Calculated properties

r2SCAN gives Ag2 Ca2 In3 (space group #12) a real relative permittivity (n² − k²) at 633 nm of -11 and an imaginary permittivity ε″ at 633 nm of 17.
r2SCAN gives Ni2 Rh1 Te4 (space group #2) a real relative permittivity (n² − k²) at 633 nm of -0.12 and an imaginary permittivity ε″ at 633 nm of 20.
r2SCAN predicts that Mg2 P2 Rh5 Zn1 (space group #127) has a real relative permittivity (n² − k²) at 633 nm of -3.0 and an imaginary permittivity ε″ at 633 nm of 16.
r2SCAN gives Nd3Pt2 (space group R-3) a real relative permittivity (n² − k²) at 633 nm of -6.5 and an imaginary permittivity ε″ at 633 nm of 19.
r2SCAN gives Mg3Pt4Si2 (space group C2/m) a real relative permittivity (n² − k²) at 633 nm of -11 and an imaginary permittivity ε″ at 633 nm of 19.
r2SCAN gives Mg1 Zn17 Zr1 (space group #160) a real relative permittivity (n² − k²) at 633 nm of -0.83 and an imaginary permittivity ε″ at 633 nm of 36.
r2SCAN gives In1 Rh1 Y1 (space group #62) a real relative permittivity (n² − k²) at 633 nm of 3.8 and an imaginary permittivity ε″ at 633 nm of 17.
r2SCAN predicts that Ge4 La3 Rh4 (space group #217) has a real relative permittivity (n² − k²) at 633 nm of 2.8 and an imaginary permittivity ε″ at 633 nm of 17.